## Mg$_{12}$InSn$_3$ (P4/mmm), neutral vacancy on the Mg sublattice (site 5 of 5), simulation box of 32 atoms
DFT-LDA results
remark: doubtful
DOS near E$_F$ (about ±0.4 eV): 0.373 states/eV per atom

## Hf5ZrFeAs2 (Amm2)
PET-OMat-S (machine-learned potential) results
S-wave velocity of the polycrystalline material: 2.301 km/s
elastic Debye temperature θ$_D$: 287.1 K

## Sn$_6$GeSi$_3$ (R3m), neutral Sn-on-Si antisite defect (next to 1 Ge and 3 Si), 30-atom cell, μ$_i$ = μ$_i$(pure element)
HSE06 hybrid DFT results
remark: doubtful: it includes the strain energy of another functional's geometry
defect formation energy: -0.68 eV

## Heusler HfNi2Al (Fm-3m), (110) surface, 10.6 Å film
DFT (PBEsol) results
mean distance to the closest neighbouring atom: 2.537 Å
vertical distance between the film's topmost and bottommost nuclei: 8.742 Å
shortest nearest-neighbor distance: 2.484 Å

## (0001)-oriented Mg$_4$In$_3$ surface (P6$_3$/m), t$_{film}$ = 7.9 Å
DFT-LDA results
remark: doubtful: it includes the strain energy of another functional's geometry
E$_{surf}$: 0.60 J/m^2

## Pd$_5$Sn$_7$ (I4mm), As on the Sn site (site 2 of 3), 1 in every 21 substituted
HSEsol results
DOS near E$_F$ (about ±0.4 eV): 0.305 states/eV per atom

## (101)-oriented V$_3$Mo$_2$Rh surface (P4/mmm), t$_{film}$ = 8.6 Å
BEEF-vdW results
remark: doubtful: it includes the strain energy of another functional's geometry
E$_{surf}$: 2.83 J/m^2

## YPt$_2$Ni$_3$ (P6/mmm), neutral Y-on-Pt antisite defect, 36-atom cell, μ$_i$ = μ$_i$(pure element)
DFT (PBEsol) results
defect formation energy: 0.71 eV

## BaSrNiO$_4$ (Cmcm)
PET-OMat-S (machine-learned potential) results
S-wave velocity of the polycrystalline material: 2.713 km/s
elastic Debye temperature θ$_D$: 369.7 K

## CaBi$_2$S$_4$ (R$\bar{3}$m)
SevenNet-0+D3(BJ) (machine-learned potential) results
volume: 24.7 Å³/atom

## (100)-oriented FePt$_3$Ga surface (C2/c), t$_{film}$ = 4.4 Å
r2SCAN meta-GGA results
mean distance to the closest neighbouring atom: 2.525 Å
vertical distance between the film's topmost and bottommost nuclei: 2.726 Å
shortest nearest-neighbor distance: 2.459 Å

## HfTaGe (I4/mmm), Si on the Ge site, 1 in every 10 substituted
HSE06 hybrid DFT results
energy of substitution: -0.22 eV

## NbW2ReSe8 (Imm2), neutral Re-on-Se antisite (site 1 of 4), 24-atom cell
r²SCAN+rVV10 results
net spin magnetisation per cell: 3 Bohr magnetons
largest local magnetic moment (spin contribution): 2.181 Bohr magnetons

## Cu$_9$ZnGa$_2$ (P4/mmm), neutral vacancy on the Cu sublattice (site 4 of 4), 48-atom cell, μ$_i$ = μ$_i$(pure element)
SG4 results
remark: doubtful: it includes the strain energy of another functional's geometry
defect formation energy: 1.05 eV

## (001)-oriented V$_2$RhPd$_2$ surface (I4/mmm), t$_{film}$ = 9.4 Å
r2SCAN meta-GGA results
mean distance to the closest neighbouring atom: 2.635 Å
vertical distance between the film's topmost and bottommost nuclei: 7.257 Å
shortest nearest-neighbor distance: 2.629 Å

## SiO$_2$ (P1), Nb on the Si site (site 2 of 4), dopant: Nb, 25%
r2SCAN meta-GGA results
calculated largest E$_g$ near the Fermi energy: 3.323 eV
calculated HOMO-LUMO gap: 1.760 eV
experimental value: undoped SiO2 (phase not stated): band gap 9.0 eV (300 K)

## HfTe$_5$ (Cm), sheet, layer number N = 1
HSE06+D3 results
ionization energy: 5.02 eV

## Ag$_4$Cu (I4/m)
r2SCAN meta-GGA results
DOS near E$_F$ (about ±0.2 eV): 0.260 states/eV per atom

## PdAu6In2 (C2/m), (010) surface, 6.2 Å film
SevenNet-l3i5 (machine-learned potential) results
E$_{surf}$: 0.75 J/m^2

## MoPt2-type WPt$_2$, Si on the W site, 1 in every 9 substituted
HSE06 hybrid DFT results
DOS near E$_F$ (about ±0.4 eV): 0.384 states/eV per atom

## Cs$_3$KS$_2$ (P$\bar{4}$m2)
DFT (PBEsol) results
G$_{VRH}$: 5.98 GPa
polycrystalline Young's modulus (Hill): 16.00 GPa
C$_{11}$: 24.41 GPa
C$_{12}$: 15.07 GPa
C$_{13}$: 10.11 GPa
C$_{33}$: 29.06 GPa

## Ba$_3$SiO$_5$ (P$\bar{4}$3m)
PBEsol+D4 results
longitudinal sound speed in the polycrystalline material: 4.836 km/s
S-wave velocity of the polycrystalline material: 2.412 km/s
elastic Debye temperature θ$_D$: 309.1 K

## TaCoTe$_2$ (P2$_1$/c), sheet, layer number N = 1
rVV10 results
cleaving energy: 0.48 J/m^2

## Nb$_2$C (P$\bar{3}$m1), Fe on the Nb site, 1 in every 18 substituted
DFT (PBEsol) results
DOS near E$_F$ (about ±0.4 eV): 0.535 states/eV per atom

## ScZr$_2$Ni$_2$ (P4/mbm)
DFT (PBEsol) results
volume: 17.2 Å³/atom

## (100)-oriented VHfTaO$_6$ surface (P4$_2$nm), t$_{film}$ = 9.5 Å
CHGNet 0.3.0 (machine-learned potential) results
E$_{surf}$: 0.88 J/m^2

## Ca$_2$Pt$_3$AlSi$_4$ (C222), Ir on the Pt site (4-fold site), 1 in every 9 substituted
HSE06 hybrid DFT results
DOS near E$_F$ (about ±0.4 eV): 0.309 states/eV per atom

## Ti$_2$As (P31m), Zr on the Ti site (12-fold site), 1 in every 18 substituted
HSE06 hybrid DFT results
energy of substitution: 0.59 eV

## ScInAl$_6$N$_8$ (P3m1), neutral Sc-on-In antisite defect, 64-atom cell, μ$_i$ = μ$_i$(pure element)
DFT (PBEsol) results
defect formation energy: -3.98 eV

## (101)-oriented U$_2$BiN$_2$ surface (I4/mmm), t$_{film}$ = 11.0 Å
r2SCAN meta-GGA results
magnetic moment: 0.65 μB/atom

## CoNi$_2$Al$_2$ (R$\bar{3}$m)
EAM (force field) results
remark: without LO-TO splitting
highest phonon wavenumber at q = 0 (without LO–TO splitting): 361 cm⁻¹

## Mg$_2$RhAu (P4/mmm), Cu on the Au site, 1 in every 8 substituted
DFT (PBEsol) results
DOS near E$_F$ (about ±0.4 eV): 0.298 states/eV per atom